Crystal, Space group, System, Theory, Energy of substitution [eV]
AlAu₂Zr₃, "Fd3̄m, cubic", "substitutional Zn on the Au site (Zn_Au), 1 in 8", DFT-PBEsol, 0.53
C₃Si₂Ti, "Cm, monoclinic", "substitutional Bi on the Si site (Bi_Si) (site 1 of 4), 1 in 16", DFT-PBEsol, 4.47